DFT results

linear response in r²SCAN run on CoBe4 (I4/m), spin-orbit: if heavy finished: total EPC strength = 0.46
r²SCAN run on KTh2Si6N11(101) surface (P4bm) finished: γ_surf = 1.8 J/m2